First-principles data

Formula; Symmetry; Theory; Result
rhombohedral CBiO3; R-3m; r2SCAN+D3(BJ); formation energy -1.3 eV per atom
anti-ReO3 Cu3N; -; r²SCAN; min. optical phonon freq. at Γ (imag. as negative) 93.03 cm^-1